First-principles data

Crystal	Space group	System	Functional	Remark	Smallest-magnitude principal value of the ⁹¹Zr hyperfine tensor [MHz]	Intermediate-magnitude principal value of the ⁹¹Zr hyperfine tensor [MHz]	Zirconium-91 principal hyperfine coupling (largest in magnitude) [MHz]
hafnium zirconate	Pc	Ga_{Hf}-W_{Hf} complex, polar orthorhombic phase, Hf and Zr in alternate (001) planes, charge 0, spin 1/2, about C1 symmetry, nucleus: Zr with 7 O at 2.02 to 2.32 Å, 3.46 Å from the atom with the most spin	HSE06	hardly checked against measurements for such a metal; the isotropic part is numerically unsure by about 3 MHz; the isotropic part lacks core polarization	-9.56	-10.5	-11.4
m-zirconium(IV) oxide	-	Ag_{Zr}, charge 0, spin 1/2, about C1 symmetry, nucleus: Zr with 7 O at 2.08 to 2.18 Å, 2.08 Å from the atom with the most spin	HSE06	a lower, rearranged state exists; the isotropic part is numerically unsure by about 3 MHz; the isotropic part lacks core polarization	12.7	13.8	14.5